[r2SCAN+rVV10] C₁₀H₈I₂N₂Ni (No. 15): ⟨d⟩ from the Ni site to its 2 NNs = 1.929 angstrom